Computed values

With transition-state theory on rev-vdW-DF2//r2SCAN+rVV10, we obtain for the reaction [C4H12NSi]* + Mo(MeCp)(CO)2(NO) → [C4H12NSi]Mo(MeCp)(CO)(NO)* + CO (Mo(MeCp)(CO)2(NO) = dicarbonyl(methylcyclopentadienyl)(nitrosyl)molybdenum) at a full inhibitor layer of bis(dimethylamino)dimethylsilane (bound by SiMe2(NMe2)2 + H* → SiC4H12N* + C2H7N; 2.1 per nm²), less one molecule per cell, on a-SiO2 with an OH site density of 4.1 sites/nm² (1.45 nm² slab cell, gas phase at 10 Pa) (remark: not checked against measurements; an unconfirmed saddle; one patch of a glass that a learned potential made; the reference layer relaxed to a lower form; the slab has a lower form; with estimated vibrations) a base-10 logarithm of the per-site net rate in s⁻¹ at 150 °C, assuming no competing reactions of -21.1, a base-10 logarithm of the per-site net rate in s⁻¹ at 250 °C, assuming no competing reactions of -17.5 and a base-10 logarithm of the per-site net rate in s⁻¹ at 350 °C, assuming no competing reactions of -15.0.
With rev-vdW-DF2//r2SCAN+rVV10, we obtain for the reaction Y(MeCp)3 → C18H20Y* + H* (by C-H scission; Y(MeCp)3 = tris(methylcyclopentadienyl)yttrium) at a full inhibitor layer of (dimethylamino)trimethylsilane (bound by SiMe3(NMe2) → SiC5H14N* + ½ H2; 2.0 per nm²), less one molecule per cell, on clean W(110) surface (supercell area of 1.48 nm²) (remark: not checked against measurements) a transition-state energy relative to the separated reactants of -1.11 eV, a reaction barrier from the adsorbed state of 1.12 eV, a transition-state destabilization by the inhibitor (positive if raised), inhibited minus uninhibited surface at their respective best sites of 2.10 eV and a final-state energy with products adsorbed, relative to reactants at infinite separation of -2.27 eV.
With transition-state theory on rev-vdW-DF2//r2SCAN+rVV10, we obtain for the reaction O-H* + HfCp(OMe)3 → O-Hf(C5H5)(OMe)2* + MeOH (HfCp(OMe)3 = (cyclopentadienyl)trimethoxohafnium) at a full inhibitor layer of butanethiol (bound by BuSH + OH* → C4H9S* + H2O; 3.3 per nm²), less one molecule per cell, on a-HfO2 with an OH site density of 6.7 sites/nm² (1.19 nm² slab cell, gas phase at 10 Pa) (remark: not checked against measurements; one patch of a glass that a learned potential made; with estimated vibrations) a base-10 logarithm of the per-site net rate in s⁻¹ at 150 °C, assuming no competing reactions of 2.9, a base-10 logarithm of the per-site net rate in s⁻¹ at 250 °C, assuming no competing reactions of 1.5 and a base-10 logarithm of the per-site net rate in s⁻¹ at 350 °C, assuming no competing reactions of 0.4.
Calculations on the reaction MoCl5 → MoCl4* + Cl* on bare cubic TaN(100), distorted (supercell area of 1.54 nm²) with rev-vdW-DF2//r2SCAN+rVV10 (remark: r2SCAN+rVV10 missed its lab check on barriers; from a constrained structure, not a true saddle; includes a rearrangement of the surface; its electronic state is in doubt; the ideal slab's distortion is peculiar to this cell) yield a reaction barrier from the adsorbed state of 0.47 eV.